Simulation summary

With r2SCAN, we obtain for the (211) surface plane of Al₂SiTe in No. 122 a surface energy per unit area of 0.79 J m⁻².
Calculations on Mo₂Ba₃O₉ in No. 167 with HSE06, of the electrons alone, at long wavelengths yield a double refraction of 0.033 and a real part of the refractive index of 1.968.
Calculations on AlSrSiN₃ in No. 4 with r2SCAN yield a modulus of rigidity of 102 GPa and a Young's modulus of elasticity of 255 GPa.
Calculations on La2InO2 in I4/mmm with r2SCAN yield a calculated smallest direct gap of 0.38 eV.
With r²SCAN+rVV10, we obtain for the (110) surface of Ba4InI3 in Pm-3m an E_vac − E_F of 2.09 eV.
Calculations on Ta2Rh3Pd3 in Pmmm with r2SCAN yield a calculated band gap of 0.00 eV.
With r2SCAN, we obtain for FeV in No. 221 a formation enthalpy of -0.06 eV/atom.
With HSE06, as a correction to r²SCAN, we obtain for the (110) surface plane of Pb₂OF₂ in No. 137 an electron affinity χ calculated with HSE06 of 2.87 eV and a HSE06 ionisation potential (IP) for the lowest-energy facet of 6.85 eV.